orthorhombic SnGeSi2O8 (#47) (+1.6% uniaxial strain along [010]) was studied in rigid-ion Morse (force field), where its strain energy per atom equals 3.332 meV per atom and its applied uniaxial stress (σ > 0 for tension) equals 6.857 GPa. Within PET-OMat-S (machine-learned potential), rock-salt PbS (+0.5% biaxial strain in the (001) plane) is found to have a strain energy per atom of 0.531 meV per atom and an avg. in-plane stress (+ = tension) of 0.622 GPa. hexagonal CsMnI3 (#194) (-3.6% biaxial strain in the (0001) plane) was studied in CHGNet 0.3.0 (machine-learned potential), where its strain energy per atom equals 6.546 meV per atom and its avg. in-plane stress (+ = tension) equals -0.780 GPa. Within PET-OMat-S (machine-learned potential), TaNbCN (Pmm2) (+2% uniaxial strain along [010], other dimensions held) is found to have a strain energy per atom of 10.05 meV per atom and an applied uniaxial stress (σ > 0 for tension) of 13.78 GPa. Within MACE-MPA-0+D3(BJ) (machine-learned potential), monoclinic InGa5P3As3 (#6) (+2% uniaxial strain along [001]) is found to have a strain energy per atom of 2.725 meV per atom and an applied uniaxial stress (σ > 0 for tension) of 1.930 GPa. Within PBEsol, hexagonal Ge3Si (#187) (+2% uniaxial strain along [0001]) is found to have a strain energy per atom of 4.332 meV per atom and an applied uniaxial stress (σ > 0 for tension) of 3.179 GPa. Within MACE-MPA-0 (machine-learned potential), CoO (R3m) (-2% biaxial strain in the (0001) plane) (remark: doubtful) is found to have a strain energy per atom of 7.938 meV per atom and an avg. in-plane stress (+ = tension) of -5.199 GPa. CaF2 (Fm-3m) (+2% uniaxial strain along [001]) was studied in PET-OMat-S (machine-learned potential), where its strain energy per atom equals 2.391 meV per atom and its applied uniaxial stress (σ > 0 for tension) equals 2.727 GPa. rhombohedral Ga2AsBr (#160) (+0.5% biaxial strain in the (0001) plane) was studied in LDA, where its strain energy per atom equals 0.342 meV per atom and its avg. in-plane stress (+ = tension) equals 0.407 GPa. Within PBE, Bi7As3 (Cm) (-3% biaxial strain in the (010) plane) is found to have a strain energy per atom of 11.86 meV per atom and an avg. in-plane stress (+ = tension) of -1.831 GPa. CoNi3Si2 (P21/m) (+3.6% biaxial strain in the (001) plane, other dimensions held) was studied in PBEsol (remark: doubtful), where its strain energy per atom equals 37.36 meV per atom. Within Stillinger-Weber (force field), trigonal Cd4Zn2SSe5 (#156) (-1.5% biaxial strain in the (0001) plane) is found to have a strain energy per atom of 4.701 meV per atom and an avg. in-plane stress (+ = tension) of -2.003 GPa.